crystal & case & method & remark & result \\
\hline
amorphous HfO2 with 6.7 OH per nm² & reaction O-H* + Ru(acac)3 → O-Ru(acac)2* + Hacac (Ru(acac)3 = tris(acetylacetonato)ruthenium), 2.39 nm² cell & HSE06-D3(BJ)//r2SCAN+rVV10 & not checked against measurements; one patch of a glass that a learned potential made & reaction energy with the products still adsorbed, referenced to the separated reactants -1.01 eV; overall energy change of reaction from isolated reactants to isolated products -0.76 eV; gaseous product desorption energy 0.25 eV \\
bare (100) face of TiN & reaction C2H5S* → C2H4 + SH* at a full inhibitor layer of diethyl disulfide (bound by Et2S2 → 2 C2H5S*; 2.8 per nm²), simulation cell cross-section 1.78 nm² & r2SCAN+rVV10 & - & H-S distance of the bond formed in the reaction, in the product geometry 1.35 Å \\